Calculations on PtAl [P213] (stoichiometric crystal) with RPBE + transition-state theory with r2SCAN vibrations (remark: the same calculation in r2SCAN missed its lab check on diffusion in compounds; a lower path may exist) yield an Ea(Df.u., 300 °C) for net transport of whole formula units, non-tracer of 3.50 eV, a lg(D/(cm²/s)) for net, non-tracer transport of entire formula units, T = 100 °C of -46.8, a lg(D/(cm²/s)) for net, non-tracer transport of entire formula units, T = 300 °C of -30.3 and a lg(D/(cm²/s)) for net, non-tracer transport of entire formula units, T = 400 °C of -25.8. Calculations on hafnium disilicide (HfSi2) [Cmcm] (0.2 at.% excess Si) with RPBE + transition-state theory with r2SCAN vibrations (remark: the same calculation in r2SCAN missed its lab check on diffusion in compounds; a lower path may exist) yield an Ea of the formula-unit net-transport diffusivity (not tracer) at 300 °C, ∥ b of 5.88 eV, a log10 of the mass-transport (not tracer) diffusion coefficient of whole formula units in cm²/s at 100 °C along the b axis of -78.5, a log10 of the mass-transport (not tracer) diffusion coefficient of whole formula units in cm²/s at 300 °C along the b axis of -50.8 and a log10 of the mass-transport (not tracer) diffusion coefficient of whole formula units in cm²/s at 400 °C along the b axis of -43.1. With PBEsol + transition-state theory with r2SCAN vibrations, we obtain for intermetallic Ru2Al3 [I4/mmm] (0.2 at.% excess Al) (remark: the same calculation in r2SCAN missed its lab check on diffusion in compounds; uses lower magnetic states in which it wasn't relaxed; a lower path may exist) an Ea of the formula-unit net-transport diffusivity (not tracer) at 300 °C, ⊥ c of 3.57 eV, a log10[Df.u. (cm² s⁻¹)] for net mass transport, not tracer diffusion, at 100 °C, ⊥ c of -49.7, a log10[Df.u. (cm² s⁻¹)] for net mass transport, not tracer diffusion, at 300 °C, ⊥ c of -33.4 and a log10[Df.u. (cm² s⁻¹)] for net mass transport, not tracer diffusion, at 400 °C, ⊥ c of -28.7. Calculations on RuAl [Pm-3m] (0.2 at.% excess Al) with RPBE + transition-state theory with r2SCAN vibrations (remark: the same calculation in r2SCAN missed its lab check on diffusion in compounds; uses lower magnetic states in which it wasn't relaxed; a lower path may exist) yield an Ea(Df.u., 300 °C) for net transport of whole formula units, non-tracer of 2.93 eV, a lg(D/(cm²/s)) for net, non-tracer transport of entire formula units, T = 100 °C of -44.4, a lg(D/(cm²/s)) for net, non-tracer transport of entire formula units, T = 300 °C of -30.6 and a lg(D/(cm²/s)) for net, non-tracer transport of entire formula units, T = 400 °C of -26.8. With PBEsol + transition-state theory with r2SCAN vibrations, we obtain for titanium disilicide (TiSi2) [Fddd] (0.2 at.% excess Ti, with a the shortest axis and c the longest) (remark: the same calculation in r2SCAN missed its lab check on diffusion in compounds; leaves out a mechanism that could be faster; a lower path may exist) a diffusion activation energy Q in the c direction at 300 °C for net transport of entire formula units (not tracer diffusion) of 3.41 eV, a log10 of the mass-transport (not tracer) diffusion coefficient of whole formula units in cm²/s at 100 °C along the c axis of -47.0, a log10 of the mass-transport (not tracer) diffusion coefficient of whole formula units in cm²/s at 300 °C along the c axis of -31.0 and a log10 of the mass-transport (not tracer) diffusion coefficient of whole formula units in cm²/s at 400 °C along the c axis of -26.6. Calculations on Al3Ti [I4/mmm] (0.2 at.% excess Al, D022 structure) with PBEsol + transition-state theory with r2SCAN vibrations (remark: the same calculation in r2SCAN missed its lab check on diffusion in compounds) yield an Ea of the formula-unit net-transport diffusivity (not tracer) at 300 °C, ⊥ c of 3.24 eV, a log10[Df.u. (cm² s⁻¹)] for net mass transport, not tracer diffusion, at 100 °C, ⊥ c of -45.3, a log10[Df.u. (cm² s⁻¹)] for net mass transport, not tracer diffusion, at 300 °C, ⊥ c of -30.1 and a log10[Df.u. (cm² s⁻¹)] for net mass transport, not tracer diffusion, at 400 °C, ⊥ c of -25.8. Calculations on iridium monosilicide (IrSi) [Pnma] (0.2 at.% excess Ir) with r2SCAN + transition-state theory with r2SCAN vibrations (remark: this method missed its lab check on diffusion in compounds; the perfect crystal would probably distort at 0 K; a lower path may exist; the crystal distorts easily, so it may depend on the cell; may not be converged with the cell's size) yield an Arrhenius activation energy of the a-axis mass-transport diffusion coefficient of complete formula units (not a tracer coefficient) at 300 °C of 2.48 eV, a log10 of the mass-transport (not tracer) diffusion coefficient of whole formula units in cm²/s at 100 °C along the a axis of -39.1, a log10 of the mass-transport (not tracer) diffusion coefficient of whole formula units in cm²/s at 300 °C along the a axis of -27.4, a log10 of the mass-transport (not tracer) diffusion coefficient of whole formula units in cm²/s at 400 °C along the a axis of -24.2, a pre-exponential factor of the net-transport (non-tracer) diffusion coefficient of whole formula units along the a axis of 2e-06 cm²/s and an activation volume of the non-tracer, net-transport diffusivity of entire formula units in the [100] direction of 0.78 atomic volumes. Calculations on trinickel silicide (Ni3Si) [Pm-3m] (stoichiometric crystal) with r2SCAN + transition-state theory with r2SCAN vibrations (remark: this method missed its lab check on diffusion in compounds; uses lower magnetic states in which it wasn't relaxed) yield an Ea(Df.u., 300 °C) for net transport of whole formula units, non-tracer of 3.45 eV, a lg(D/(cm²/s)) for net, non-tracer transport of entire formula units, T = 100 °C of -45.7, a lg(D/(cm²/s)) for net, non-tracer transport of entire formula units, T = 300 °C of -29.4, a lg(D/(cm²/s)) for net, non-tracer transport of entire formula units, T = 400 °C of -24.9, a pre-exponential factor of the net-transport (non-tracer) diffusion coefficient of whole formula units of 9 cm²/s and a Va of Df.u. (net-transport diffusivity of whole formula units, not tracer) of 1.02 atomic volumes. With RPBE + transition-state theory with r2SCAN vibrations, we obtain for intermetallic Al3Li [Pm-3m] (0.2 at.% excess Al) (remark: the same calculation in r2SCAN missed its lab check on diffusion in compounds; a lower path may exist) an Ea(Df.u., 300 °C) for net transport of whole formula units, non-tracer of 1.60 eV, a lg(D/(cm²/s)) for net, non-tracer transport of entire formula units, T = 100 °C of -22.2, a lg(D/(cm²/s)) for net, non-tracer transport of entire formula units, T = 300 °C of -14.8 and a lg(D/(cm²/s)) for net, non-tracer transport of entire formula units, T = 400 °C of -12.7. With PBEsol + transition-state theory with r2SCAN vibrations, we obtain for intermetallic Pt2Al3 [P-3m1] (0.2 at.% excess Al) (remark: the same calculation in r2SCAN missed its lab check on diffusion in compounds; a lower path may exist) a diffusion activation energy Q in the c direction at 300 °C for net transport of entire formula units (not tracer diffusion) of 3.51 eV, a log10 of the mass-transport (not tracer) diffusion coefficient of whole formula units in cm²/s at 100 °C along the c axis of -48.7, a log10 of the mass-transport (not tracer) diffusion coefficient of whole formula units in cm²/s at 300 °C along the c axis of -32.1 and a log10 of the mass-transport (not tracer) diffusion coefficient of whole formula units in cm²/s at 400 °C along the c axis of -27.5. Calculations on Pd2Al3 [P-3m1] (stoichiometric crystal) with RPBE + transition-state theory with r2SCAN vibrations (remark: the same calculation in r2SCAN missed its lab check on diffusion in compounds; a lower path may exist) yield an Ea of the formula-unit net-transport diffusivity (not tracer) at 300 °C, ⊥ c of 2.37 eV, a log10[Df.u. (cm² s⁻¹)] for net mass transport, not tracer diffusion, at 100 °C, ⊥ c of -31.3, a log10[Df.u. (cm² s⁻¹)] for net mass transport, not tracer diffusion, at 300 °C, ⊥ c of -20.2 and a log10[Df.u. (cm² s⁻¹)] for net mass transport, not tracer diffusion, at 400 °C, ⊥ c of -17.1. Calculations on calcium monosilicide (CaSi) [Cmcm] (stoichiometric crystal) with r2SCAN + transition-state theory with r2SCAN vibrations (remark: this method missed its lab check on diffusion in compounds; a lower path may exist; uses lower magnetic states in which it wasn't relaxed) yield an Ea of the formula-unit net-transport diffusivity (not tracer) at 300 °C, ∥ b of 3.32 eV, a log10 of the mass-transport (not tracer) diffusion coefficient of whole formula units in cm²/s at 100 °C along the b axis of -43.6, a log10 of the mass-transport (not tracer) diffusion coefficient of whole formula units in cm²/s at 300 °C along the b axis of -27.9, a log10 of the mass-transport (not tracer) diffusion coefficient of whole formula units in cm²/s at 400 °C along the b axis of -23.5, a D0 for net transport of whole formula units (not tracer), ∥ b of 20 cm²/s and a ΔV* of the net-transport diffusivity of whole formula units (not tracer), along b of -0.04 atomic volumes. With PBEsol + transition-state theory with r2SCAN vibrations, we obtain for Os2Al3 [I4/mmm] (stoichiometric crystal) (remark: the same calculation in r2SCAN missed its lab check on diffusion in compounds; a lower path may exist; uses lower magnetic states in which it wasn't relaxed) an Ea of the formula-unit net-transport diffusivity (not tracer) at 300 °C, ⊥ c of 4.22 eV, a log10[Df.u. (cm² s⁻¹)] for net mass transport, not tracer diffusion, at 100 °C, ⊥ c of -59.1, a log10[Df.u. (cm² s⁻¹)] for net mass transport, not tracer diffusion, at 300 °C, ⊥ c of -39.3 and a log10[Df.u. (cm² s⁻¹)] for net mass transport, not tracer diffusion, at 400 °C, ⊥ c of -33.8. Calculations on palladium monosilicide (PdSi) [Pnma] (0.2 at.% excess Pd) with PBEsol + transition-state theory with r2SCAN vibrations (remark: the same calculation in r2SCAN missed its lab check on diffusion in compounds; a lower path may exist) yield an Ea of the formula-unit net-transport diffusivity (not tracer) at 300 °C, ∥ b of 1.05 eV, a log10 of the mass-transport (not tracer) diffusion coefficient of whole formula units in cm²/s at 100 °C along the b axis of -19.3, a log10 of the mass-transport (not tracer) diffusion coefficient of whole formula units in cm²/s at 300 °C along the b axis of -14.2 and a log10 of the mass-transport (not tracer) diffusion coefficient of whole formula units in cm²/s at 400 °C along the b axis of -12.9. Calculations on intermetallic Cu3Al [Pmmn] (0.2 at.% excess Al, with the a axis shorter than b) with PBEsol + transition-state theory with r2SCAN vibrations (remark: the same calculation in r2SCAN missed its lab check on diffusion in compounds; leaves out a mechanism that could be faster; a lower path may exist) yield a diffusion activation energy Q in the c direction at 300 °C for net transport of entire formula units (not tracer diffusion) of 1.83 eV, a log10 of the mass-transport (not tracer) diffusion coefficient of whole formula units in cm²/s at 100 °C along the c axis of -28.4, a log10 of the mass-transport (not tracer) diffusion coefficient of whole formula units in cm²/s at 300 °C along the c axis of -19.8 and a log10 of the mass-transport (not tracer) diffusion coefficient of whole formula units in cm²/s at 400 °C along the c axis of -17.4. Calculations on pentatitanium trisilicide (Ti5Si3) [P6_3/mcm] (stoichiometric crystal) with RPBE + transition-state theory with r2SCAN vibrations (remark: the same calculation in r2SCAN missed its lab check on diffusion in compounds; a lower path may exist) yield a diffusion activation energy Q in the c direction at 300 °C for net transport of entire formula units (not tracer diffusion) of 3.84 eV, a log10 of the mass-transport (not tracer) diffusion coefficient of whole formula units in cm²/s at 100 °C along the c axis of -50.8, a log10 of the mass-transport (not tracer) diffusion coefficient of whole formula units in cm²/s at 300 °C along the c axis of -32.7 and a log10 of the mass-transport (not tracer) diffusion coefficient of whole formula units in cm²/s at 400 °C along the c axis of -27.7. Calculations on the ruthenium silicide Ru2Si [Pnma] (0.2 at.% excess Ru) with r2SCAN + transition-state theory with r2SCAN vibrations (remark: this method missed its lab check on diffusion in compounds; a lower path may exist) yield an Ea of the formula-unit net-transport diffusivity (not tracer) at 300 °C, ∥ b of 3.58 eV, a log10 of the mass-transport (not tracer) diffusion coefficient of whole formula units in cm²/s at 100 °C along the b axis of -49.4, a log10 of the mass-transport (not tracer) diffusion coefficient of whole formula units in cm²/s at 300 °C along the b axis of -32.6, a log10 of the mass-transport (not tracer) diffusion coefficient of whole formula units in cm²/s at 400 °C along the b axis of -27.9, a D0 for net transport of whole formula units (not tracer), ∥ b of 0.09 cm²/s and a ΔV* of the net-transport diffusivity of whole formula units (not tracer), along b of 0.57 atomic volumes. Calculations on nickel monosilicide (NiSi) [Pnma] (0.2 at.% excess Si) with r2SCAN + transition-state theory with r2SCAN vibrations (remark: this method missed its lab check on diffusion in compounds; a lower path may exist) yield an Ea of the formula-unit net-transport diffusivity (not tracer) at 300 °C, ∥ b of 2.22 eV, a log10 of the mass-transport (not tracer) diffusion coefficient of whole formula units in cm²/s at 100 °C along the b axis of -33.9, a log10 of the mass-transport (not tracer) diffusion coefficient of whole formula units in cm²/s at 300 °C along the b axis of -23.3, a log10 of the mass-transport (not tracer) diffusion coefficient of whole formula units in cm²/s at 400 °C along the b axis of -20.5, a D0 for net transport of whole formula units (not tracer), ∥ b of 0.0001 cm²/s and a ΔV* of the net-transport diffusivity of whole formula units (not tracer), along b of 0.53 atomic volumes. With r2SCAN + transition-state theory with r2SCAN vibrations, we obtain for intermetallic Al2La [Fd-3m] (stoichiometric crystal) (remark: this method missed its lab check on diffusion in compounds; a lower path may exist) an Ea(Df.u., 300 °C) for net transport of whole formula units, non-tracer of 2.30 eV, a lg(D/(cm²/s)) for net, non-tracer transport of entire formula units, T = 100 °C of -32.8, a lg(D/(cm²/s)) for net, non-tracer transport of entire formula units, T = 300 °C of -21.9, a lg(D/(cm²/s)) for net, non-tracer transport of entire formula units, T = 400 °C of -18.9, a pre-exponential factor of the net-transport (non-tracer) diffusion coefficient of whole formula units of 0.02 cm²/s and a Va of Df.u. (net-transport diffusivity of whole formula units, not tracer) of 0.96 atomic volumes. With r2SCAN + transition-state theory with r2SCAN vibrations, we obtain for ZrSi2 [Cmcm] (0.2 at.% excess Si) (remark: this method missed its lab check on diffusion in compounds; a lower path may exist) an Arrhenius activation energy of the a-axis mass-transport diffusion coefficient of complete formula units (not a tracer coefficient) at 300 °C of 2.90 eV, a log10 of the mass-transport (not tracer) diffusion coefficient of whole formula units in cm²/s at 100 °C along the a axis of -44.6, a log10 of the mass-transport (not tracer) diffusion coefficient of whole formula units in cm²/s at 300 °C along the a axis of -31.0, a log10 of the mass-transport (not tracer) diffusion coefficient of whole formula units in cm²/s at 400 °C along the a axis of -27.2, a pre-exponential factor of the net-transport (non-tracer) diffusion coefficient of whole formula units along the a axis of 3e-06 cm²/s and an activation volume of the non-tracer, net-transport diffusivity of entire formula units in the [100] direction of -0.10 atomic volumes. Calculations on diplatinum silicide (Pt2Si) [I4/mmm] (0.2 at.% excess Pt) with r2SCAN + transition-state theory with r2SCAN vibrations (remark: this method missed its lab check on diffusion in compounds; a lower path may exist) yield a diffusion activation energy Q in the c direction at 300 °C for net transport of entire formula units (not tracer diffusion) of 3.13 eV, a log10 of the mass-transport (not tracer) diffusion coefficient of whole formula units in cm²/s at 100 °C along the c axis of -43.4, a log10 of the mass-transport (not tracer) diffusion coefficient of whole formula units in cm²/s at 300 °C along the c axis of -28.7, a log10 of the mass-transport (not tracer) diffusion coefficient of whole formula units in cm²/s at 400 °C along the c axis of -24.6, a D0,c(formula unit), net transport, not tracer of 0.07 cm²/s and a c-axis activation volume for net diffusive transport of whole formula units (not tracer diffusion) of 0.56 atomic volumes. With r2SCAN + transition-state theory with r2SCAN vibrations, we obtain for Rh2Si [Pnma] (stoichiometric crystal) (remark: this method missed its lab check on diffusion in compounds; a lower path may exist) an Ea of the formula-unit net-transport diffusivity (not tracer) at 300 °C, ∥ b of 3.81 eV, a log10 of the mass-transport (not tracer) diffusion coefficient of whole formula units in cm²/s at 100 °C along the b axis of -51.5, a log10 of the mass-transport (not tracer) diffusion coefficient of whole formula units in cm²/s at 300 °C along the b axis of -33.5, a log10 of the mass-transport (not tracer) diffusion coefficient of whole formula units in cm²/s at 400 °C along the b axis of -28.5, a D0 for net transport of whole formula units (not tracer), ∥ b of 1 cm²/s and a ΔV* of the net-transport diffusivity of whole formula units (not tracer), along b of 1.25 atomic volumes. Calculations on HfAl [Cmcm] (0.2 at.% excess Al) with RPBE + transition-state theory with r2SCAN vibrations (remark: the same calculation in r2SCAN missed its lab check on diffusion in compounds; a lower path may exist) yield an Ea of the formula-unit net-transport diffusivity (not tracer) at 300 °C, ∥ b of 3.83 eV, a log10 of the mass-transport (not tracer) diffusion coefficient of whole formula units in cm²/s at 100 °C along the b axis of -54.2, a log10 of the mass-transport (not tracer) diffusion coefficient of whole formula units in cm²/s at 300 °C along the b axis of -36.3 and a log10 of the mass-transport (not tracer) diffusion coefficient of whole formula units in cm²/s at 400 °C along the b axis of -31.2. Calculations on zirconium trialuminide (Al3Zr) [I4/mmm] (stoichiometric crystal, D023 structure) with r2SCAN + transition-state theory with r2SCAN vibrations (remark: this method missed its lab check on diffusion in compounds; a lower path may exist) yield an Ea of the formula-unit net-transport diffusivity (not tracer) at 300 °C, ⊥ c of 4.41 eV, a log10[Df.u. (cm² s⁻¹)] for net mass transport, not tracer diffusion, at 100 °C, ⊥ c of -59.9, a log10[Df.u. (cm² s⁻¹)] for net mass transport, not tracer diffusion, at 300 °C, ⊥ c of -39.1, a log10[Df.u. (cm² s⁻¹)] for net mass transport, not tracer diffusion, at 400 °C, ⊥ c of -33.3, a D0,⟂c(formula unit), net transport, not tracer of 0.5 cm²/s and a ΔV* of the net-transport diffusivity of whole formula units (not tracer), in the basal plane of 1.56 atomic volumes.